Ba1 O6 Pb1 S1 (space group P312)
functional: r²SCAN+rVV10
remark: doubtful
m$_{h}$* (harmonic average over directions): 4.341 m₀

Sc6InAlN8 (space group R3m)
functional: GGA-PBEsol
remark: doubtful: the gap is so narrow that the bands may be inverted
m$_{h}$* (harmonic average over directions): 0.628 m₀

Ag2 I4 Te1 (space group I4/m)
functional: GGA-PBEsol
m$_{h}$* (harmonic average over directions): 1.084 m₀
shear modulus (VRH average): 7.23 GPa
modulus of elasticity (Hill average): 17.98 GPa
elastic tensor component C$_{11}$: 22.59 GPa
elastic tensor component C$_{12}$: 3.11 GPa

As1 S3 Zn1 (space group C2/m)
functional: rVV10
m$_{h}$* (harmonic average over directions): 0.700 m₀
shear modulus (VRH average): 15.76 GPa
modulus of elasticity (Hill average): 41.06 GPa
isotropic Poisson ratio (VRH): 0.303

Mg1 O8 Sn1 Sr1 Ti2 (space group Cm)
functional: GGA-PBEsol
m$_{h}$* (harmonic average over directions): 2.234 m₀
shear modulus (VRH average): 30.37 GPa
modulus of elasticity (Hill average): 84.25 GPa
isotropic Poisson ratio (VRH): 0.387
polycrystalline longitudinal sound velocity: 5.970 km s⁻¹

Ag1 Au1 Cd2 Cs2 Se4 (space group C2/m)
functional: TASK
m$_{h}$* (harmonic average over directions): 0.876 m₀

Ge1 Se8 Sn3 (space group C2)
functional: PBEsol+D3(BJ)
m$_{h}$* (harmonic average over directions): 0.360 m₀

Ca1 N1 O2 Ta1 (space group P4mm)
functional: LDA
m$_{h}$* (harmonic average over directions): 0.540 m₀

Al1 In2 N4 Sc1 (space group Cmmm)
functional: r²SCAN
remark: doubtful
m$_{h}$* (harmonic average over directions): 0.467 m₀

Ca1 Pb1 S2 (space group R-3m)
functional: LDA
m$_{h}$* (harmonic average over directions): 0.292 m₀

Pb2 Se3 Te2 Zn3 (space group R3m)
functional: vdW-DF3-opt2
m$_{h}$* (harmonic average over directions): 0.321 m₀

In2SiGeO7 (space group Imma)
functional: GGA-PBEsol
remark: doubtful
m$_{h}$* (harmonic average over directions): 4.448 m₀

Hf2ThO3I6 (space group Cm)
functional: HSE06+D3(BJ)
m$_{h}$* (harmonic average over directions): 0.390 m₀
shear modulus (VRH average): 24.41 GPa
modulus of elasticity (Hill average): 63.63 GPa
highest Γ-point phonon frequency of the simulation cell: 495.0 cm^-1
excess enthalpy over a mechanical mixture of R3m ThOI$_{2}$ and R3m HfOI$_{2}$: 17.95 meV per atom
isotropic Poisson ratio (VRH): 0.303

Cd4 Hg1 Se1 Te4 (space group I-4)
functional: r²SCAN
m$_{h}$* (harmonic average over directions): 0.175 m₀

Al2 Ba1 Se4 (space group Ama2)
functional: LDA
m$_{h}$* (harmonic average over directions): 0.583 m₀

Cd2Si2P3As (space group C2)
functional: r²SCAN+D3(BJ)-ATM
m$_{h}$* (harmonic average over directions): 0.259 m₀